First-principles data

ScAlN2 (scandium aluminum nitride) (space group R-3m) / DFT-LDA / hole eff. mass (directional harmonic avg.): 0.437 m_e
Sr2PbTiO6 (strontium lead titanium oxide) (space group P4mm), +4.5% shear strain between [110] and [001] / GGA-PBE / hole eff. mass (directional harmonic avg.): 1.556 m_e / strain energy: 3.139 meV per atom / τ: 1.512 GPa